Simulation summary

At the RPBE ΔSCF on r2SCAN+rVV10 geometries level, a surface Cu atom (bonded to H and 9 Cu, and to Ge of the adsorbate; 0.1 Å above the adsorbate-free surface's top heavy atom; one of 2 alike) beside reacted Ge2H6 (split into Ge2H5 (on Cu) and H (on Cu)) on bare Cu(111) slab (at a coverage of 1.14/nm²) (remark: its lab check passed, but had no case like this; other products may be lower) shows a core-level Cu 2p3/2 binding energy (from the Fermi level, calibrated to one measured line) of 932.98 eV and a core-level Cu 2p3/2 binding-energy shift (relative to the substrate's own line) of 0.17 eV.